Computed values

[r2SCAN] InAu₂MgSr [I-4m2]: width of hyperbolic range = 0.00 eV, mean interband ε2 from 800 to 2500 nm = 33
[r2SCAN] In₄AuPt₃Ba₂ [P-4m2]: width of hyperbolic range = 0.00 eV, mean interband ε2 from 800 to 2500 nm = 37
[r2SCAN] BaIrSnGe2 [I4mm]: width of hyperbolic range = 0.00 eV, mean interband ε2 from 800 to 2500 nm = 41
[r2SCAN] Cu₂IrMg₈ [C2/m]: width of hyperbolic range = 0.00 eV, mean interband ε2 from 800 to 2500 nm = 48
[r2SCAN] Co₂MgLa₆ [C2/m]: width of hyperbolic range = 0.00 eV, mean interband ε2 from 800 to 2500 nm = 47
[r2SCAN] Sc₄SbSe₂ [Cmcm]: width of hyperbolic range = 0.00 eV, mean interband ε2 from 800 to 2500 nm = 27
[r2SCAN] Y₈Se₃S₄ [C2/m]: width of hyperbolic range = 0.00 eV, mean interband ε2 from 800 to 2500 nm = 35
[r2SCAN] Ga₇RhLa₂ [P-4m2]: width of hyperbolic range = 0.00 eV, mean interband ε2 from 800 to 2500 nm = 42
[r2SCAN] Sn₃Y [Amm2]: width of hyperbolic range = 0.00 eV, mean interband ε2 from 800 to 2500 nm = 65
[r2SCAN] La2Al3Si4 [Cmce]: width of hyperbolic range = 0.00 eV, mean interband ε2 from 800 to 2500 nm = 43
[r2SCAN] Pt5Ag4 [I4/mmm]: width of hyperbolic range = 0.00 eV, mean interband ε2 from 800 to 2500 nm = 58
[r2SCAN] Au₂Y₃Ca [Pmc2₁]: width of hyperbolic range = 0.00 eV, mean interband ε2 from 800 to 2500 nm = 27
[r2SCAN] InNi₂Sc [Pmma]: width of hyperbolic range = 0.00 eV, mean interband ε2 from 800 to 2500 nm = 35
[r2SCAN+rVV10] SrCaY2Te4 [P2/m]: width of hyperbolic range = 0.00 eV, mean interband ε2 from 800 to 2500 nm = 2.9
[r2SCAN] Al₂Pt₃PdLa₂ [P3m1]: width of hyperbolic range = 0.00 eV, mean interband ε2 from 800 to 2500 nm = 36
[r2SCAN] Ni₄GeSb [Cmcm]: width of hyperbolic range = 0.00 eV, mean interband ε2 from 800 to 2500 nm = 48
[r2SCAN+rVV10] ThAg₃Br₂Cl₆ [C2/m]: width of hyperbolic range = 0.30 eV, mean interband ε2 from 800 to 2500 nm = 1.6
[r2SCAN] Ca4IrAg [C2/c]: width of hyperbolic range = 0.00 eV, mean interband ε2 from 800 to 2500 nm = 33
[r2SCAN] Ga₃NiBa [Cmcm]: width of hyperbolic range = 0.00 eV, mean interband ε2 from 800 to 2500 nm = 44
[r2SCAN] ScMg5 [P4/mmm]: width of hyperbolic range = 0.00 eV, mean interband ε2 from 800 to 2500 nm = 54
[r2SCAN] YMgRu [P21/c]: width of hyperbolic range = 0.00 eV, mean interband ε2 from 800 to 2500 nm = 36
[r2SCAN] ZnPtY [Cmcm]: width of hyperbolic range = 0.00 eV, mean interband ε2 from 800 to 2500 nm = 29
[r2SCAN] Bi₂PtHf₆ [P-62m]: width of hyperbolic range = 0.00 eV, mean interband ε2 from 800 to 2500 nm = 29
[r2SCAN] Rh₄La₂GeSi₃ [P-4m2]: width of hyperbolic range = 0.00 eV, mean interband ε2 from 800 to 2500 nm = 39
[r2SCAN] EuRh2P2 [I4/mmm]: width of hyperbolic range = 0.00 eV, mean interband ε2 from 800 to 2500 nm = 37
[r2SCAN] Bi₃Au₈Ca [R3m]: width of hyperbolic range = 0.00 eV, mean interband ε2 from 800 to 2500 nm = 44
[r2SCAN] PdMg₃Y [P2₁/m]: width of hyperbolic range = 0.00 eV, mean interband ε2 from 800 to 2500 nm = 49
[r2SCAN] BiPd₆Sb [P4/mmm]: width of hyperbolic range = 0.00 eV, mean interband ε2 from 800 to 2500 nm = 23
[r2SCAN] SnPtSr [C2/m]: width of hyperbolic range = 0.00 eV, mean interband ε2 from 800 to 2500 nm = 26
[r2SCAN] AuHf₆Sb₂ [P-62m]: width of hyperbolic range = 0.11 eV, mean interband ε2 from 800 to 2500 nm = 27
[r2SCAN] Pd₂Y₂Ca [P4/mbm]: width of hyperbolic range = 0.00 eV, mean interband ε2 from 800 to 2500 nm = 40
[r2SCAN] InPtMg₆ [R-3m]: width of hyperbolic range = 0.00 eV, mean interband ε2 from 800 to 2500 nm = 42